crystal, system, functional, remark, transition level above valence band of amorphous ZrO2 (-1/-2) [eV]
H_i point defect near the interface of a-ZrO2 on a-Al2O3, "4.2 Å deep in the amorphous ZrO2 measured from interface #2, number of bonds: 1 to O for charge +1 e, 2 to Zr for charge -2 e", HISS, one site in one model; the glass itself may hold the carrier; the same calculation in HSE06 missed its lab check, 5.52